{"compound": "m-ZrO₂ (1̄01) slab in vacuum (P21/c, 8 cation layers)", "system": "2 F in place of one O, substitution density 1 per 35 Å² on each surface", "method": "one-shot HSE06 on r2SCAN+rVV10 orbitals and geometries", "remark": "not checked against measurements; the k-mesh can miss a band edge", "χ (bulk CBM, two-surface average) [eV]": 4.03}
{"compound": "m-HfO₂ (011) slab in vacuum (P21/c, 8 cation layers)", "system": "after replacement of 1 O with 1 NH per 37 Å² on each of the two surfaces", "method": "HSE06 on r2SCAN+rVV10 geometries", "remark": "not checked against measurements; sensitive to the arrangement of H; the k-mesh can miss a band edge", "χ (bulk CBM, two-surface average) [eV]": 1.40}
{"compound": "a free-standing (001) film of 12 cation layers cut from polar orthorhombic (Pca21) Hf0.5Zr0.5O2", "system": "polar axis c, Hf and Zr in alternate planes, with 1 × (F⁻ added on the positive face and O replaced by F on the negative face) per 26 Å² cell", "method": "r2SCAN+rVV10", "remark": "not checked against measurements; the k-mesh can miss a band edge", "EA (bulk band edge, positive polar face) [eV]": 2.33, "E_vac − E_CBM(bulk) at the negative polar face [eV]": 2.79}